Calculations on K$_4$RbCsTe$_2$H$_2$ (I4/mmm) with HSE06+BSE yield a RI at 589 nm (incl. excitons) of 2.370. With r²SCAN, we obtain for Cu$_2$CaTe$_2$ (P-3m1) a cell volume per atom of 23.9 A^3/atom. Calculations on SbNbO$_4$ (Cmc2$_1$) (under biaxial strain of -0.8% in the (001) plane) with GGA-PBEsol yield a strain energy per atom of 1.217 meV atom⁻¹ and a half-trace of the in-plane stress tensor (compression negative) of -1.780 GPa. With GGA-PBEsol, we obtain for La$_3$GeS$_2$ (P-3m1) a resistivity ρ at 300 K of 54.8 uOhm cm.